Calculated properties

β-BaV2P4O14, Sn(V) defect, 1 in every 4 substituted by BEEF-vdW (remark: doubtful: it includes the strain energy of another functional's geometry) → substitution energy 2.70 eV
monoclinic scandium arsenate (ScAsO4) [P2_1/c, No. 14] by r²SCAN → hole mass (harmonic mean over directions) 2.068 m_e, median energy of the optical transitions 9.046 eV
tetragonal HfNiSi2 [P4/nmm, No. 129] by HSE06 (remark: doubtful: it includes the strain energy of another functional's geometry) → formation energy -0.63 eV/atom
tetragonal NaLiPo [P4/nmm, No. 129], Sb(Po) defect, 1 in every 8 substituted by PBEsol (remark: doubtful) → net spin moment of the cell 0.330 μB, largest spin moment on one atom 0.103 μB
tetragonal TaCo2Cu [P4/mmm, No. 123] by r²SCAN → lattice constant a 3.799 Å, lattice constant c 3.339 Å
trigonal Mg2NiO3(11-20) slab [P-3m1, No. 164], 6.0 Å thick layer by HSE06 → computed band gap 2.70 eV
triclinic Sc6As2P3S [P-1, No. 2], Ti(Sc) defect (next to 1 As, 3 P and 2 S), 1 in every 18 substituted by r²SCAN → lattice constant a 3.775 Å, lattice constant b 7.561 Å, lattice constant c 8.432 Å, mean distance from the doped site to its 6 nearest neighbours 2.616 Å, change in volume per atom -0.888 %
trigonal K2CuCoH6(11-20) slab [P-3m1, No. 164], 8.3 Å thick layer by LDA → electron affinity 2.83 eV
trigonal MgCd2Se2Te [P3m1, No. 156], Te(i)^{0} defect, cell size N_atoms = 24 by HSE06 → computed widest gap near the Fermi level 1.748 eV, computed gap between filled and empty levels 1.748 eV
β-lead dioxide [P4_2/mnm, No. 136], Fe(Pb) defect, 1 in every 8 substituted by rSCAN (remark: doubtful: the moment doesn't fit the electron count, so bands are partly filled on this k-mesh) → computed gap between filled and empty levels 0.000 eV
orthorhombic InGaNAs(110) slab [Pmc2_1, No. 26], 13.2 Å thick layer by N12 → computed smallest direct gap 0.550 eV
tetragonal ordered LaGa0.8Al0.2(101) slab [P4/mmm, No. 123], 3.6 Å thick layer by r²SCAN+SOC (remark: doubtful: it includes the strain energy of another functional's geometry) → surface energy 1.10 J/m2
SnSi3CGe3 [Pmm2], N substituting for C, 1 in 4 by PET-MAD-S 1.6 (machine-learned potential) → substitution energy -1.52 eV
Ca2LaFe3O9 [P-3m1] by SevenNet-l3i5 (machine-learned potential) → highest zone-centre vibration of the computed cell 526.6 cm⁻¹
orthorhombic barium germanate(100) slab, 9.1 Å thick layer by r²SCAN → mean distance to the nearest neighbour 1.910 Å, distance between the film's outermost nuclei 6.670 Å, shortest distance between two atoms 1.701 Å
monoclinic Ba3In2As2P2 [Cm, No. 8] by SevenNet-0 (machine-learned potential) → bulk modulus 29 GPa
LuYO4 [Cm], (010) surface, 9.1 Å film by HSE06 → computed band gap 3.76 eV
orthorhombic NbCl2BrI [Immm, No. 71], F(Cl) defect, 1 in every 12 substituted by r²SCAN+D3(BJ) → lattice constant a 7.352 Å, lattice constant b 8.105 Å, lattice constant c 9.639 Å, mean distance from the doped site to its nearest neighbour 1.871 Å, change in volume per atom -0.455 %
trigonal Co3AgCu2(11-20) slab [P3m1, No. 156], 3.8 Å thick layer by PBEsol → net magnetic moment 0.90 μB/atom
monoclinic MnTe2S6 [C2/m, No. 12], two-dimensional crystal, 1L nanosheet by rVV10 → largest spin moment on one atom 2.733 μB
hexagonal CaLaNi4Ge2 [P-6m2, No. 187] by r²SCAN → volume 17.7 Å³/atom
rhombohedral RbZn2BO3Cl2 [R32, No. 155] by SevenNet-l3i5 (machine-learned potential) → elastic constant C44 6.79 GPa, Poisson's ratio (Hill average) 0.311
monoclinic Ga2Al3BSb4As2 [Cm, No. 8] by MACE-MPA-0 (machine-learned potential) → shear modulus (Hill average) 25.62 GPa, Young's modulus (Hill average) 66.85 GPa, highest zone-centre vibration of the computed cell 406.1 cm⁻¹, energy of mixing from Ga2Al3BAs6 and Ga2Al3BSb6 in the Cm structure 24.04 meV/atom, Poisson's ratio (Hill average) 0.304, Vickers hardness (empirical estimate) 3.869 GPa
orthorhombic WPt3 [Pmmn, No. 59] by AM05 → density of states within about 0.2 eV of the Fermi level 0.624 states/eV per atom